Compound & Symmetry & Functional & Formation energy [eV atom⁻¹] \\
\hline
Na8Fe2O7 & P21/c & r²SCAN+U & -1.65 \\
rhombohedral Mg₃CoBr₈ & R-3m, #166 & r²SCAN+U+rVV10 & -1.45 \\
BaNbAsO6 & P312 & r2SCAN & -2.46 \\
orthorhombic ScMg₅ & Cmmm, #65 & r2SCAN & -0.01 \\
tetragonal BaTiPt & P4/nmm, #129 & r2SCAN & -0.65 \\
monoclinic NaBa₂CeSe₄ & P2/m, #10 & r²SCAN+rVV10 & -2.12 \\
tetragonal CsTl₂CuCl₅ & I4/mcm, #140 & r²SCAN+rVV10 & -1.33 \\
orthorhombic Y₃Mn₂Ge₇ & Cmmm, #65 & r2SCAN & -0.48 \\
LaNiPdSi2 & I-4m2 & r2SCAN & -0.84 \\
triclinic Rb₅Np₂F₁₂ & P-1, #2 & r²SCAN+U & -3.48 \\
orthorhombic LaIrZn₂Al & Imm2, #44 & r2SCAN & -0.56 \\
TaWMo & P3m1 & r2SCAN & -0.10 \\
monoclinic Pd₂VSe₄ & C2/m, #12 & r2SCAN & -0.50 \\
NbCoP & P21/m & r2SCAN & -0.84 \\
AgPbOBr & P4/nmm & r²SCAN+rVV10 & -0.78 \\
rhombohedral K₂CaHgBr₆ & R3, #146 & r²SCAN+rVV10 & -1.62 \\